[r2SCAN meta-GGA] Mg3Zn4Te7 [R3m] (remark: without LO-TO splitting): ω_max(Γ) = 295 1/cm